Calculated properties

PBEsol run on tetragonal Sr₂IrPtSi₂ (P4̄m2) finished: density of states within about 0.4 eV of the Fermi energy = 0.398 states/eV per atom
vdW-DF2 run on Sc2TiGa9 (P4/mmm), Al substituting for Ga (site 4 of 4), 1 in 18 (remark: doubtful: it includes the strain energy of another functional's geometry) finished: energy of substitution = -0.30 eV
HSE06 run on tetragonal CdAs₂(001) (P4₁2₁2), 15.5 Å slab finished: mean NN distance = 2.483 Å, slab thickness between the outermost nuclei = 13.43 Å, minimum nearest-neighbour distance = 2.400 Å
r²SCAN run on cubic ZrRuNiIn(110) (F4̄3m), 4.5 Å slab finished: work function Φ = 4.04 eV
PBEsol run on tetragonal ordered In₀.₅Ga₀.₅Bi(110) (I4̄2d), 4.6 Å slab finished: surface formation energy = 0.32 J/m²
HSE06 run on ordered In₀.₂₅Ga₀.₇₅Se, V_In⁰ defect in a sheet, calculated in a cell of 32 atoms (remark: doubtful) finished: ionisation energy = 6.16 eV
rev-vdW-DF2 run on Y8Cu3Au3Zn2 (I4/mmm) finished: calculated energy gap = 0.00 eV
rev-vdW-DF2 run on δ-Pd₂Al₃, Ge_Pd defect, x_Ge = 5.56% finished: density of states within about 0.4 eV of the Fermi energy = 0.221 states/eV per atom
B1WC run on monoclinic ScIn₂AlO₆ (C2/m), Mn_Sc defect, substitution level 1/4 finished: calculated largest gap near E_F = 2.331 eV, calculated gap between the highest occupied and lowest unoccupied levels = 2.331 eV, total magnetic moment per cell = 4 μ_B, largest on-site spin moment = 3.703 μ_B
HSE06 run on orthorhombic ordered Hg₀.₅Zn₀.₅Se₀.₅Te₀.₅ (Pmn2₁) finished: calculated E_g^dir = 0.550 eV
rev-vdW-DF2 run on monoclinic PtPd₃Te₈ (C2/m), Br_Te defect (site 2 of 3), substitution level 1/24 (remark: doubtful: it includes the strain energy of another functional's geometry) finished: energy of substitution = -0.23 eV
r2SCAN+SOC run on tetragonal Sr₂IrN₂(001) (I4/mmm), 6.2 Å slab finished: density of states within about 0.2 eV of the Fermi energy = 0.892 states/eV per atom